When rhombohedral Ag$_{2}$F (disilver monofluoride) in R-3m is calculated with DFT-r2SCAN, the theoretical density is 8.78 g/cc, the energy above the lowest-energy combination of other phases is -31 meV/atom, the E$_{coh}$ is 3.04 eV atom⁻¹ and the electronic density of states at the Fermi level N(E$_{F}$) is 0.11 per eV per atom. In experiments on Ag2F (P-3m1), the density is 8.6 g/cm³ (298 K).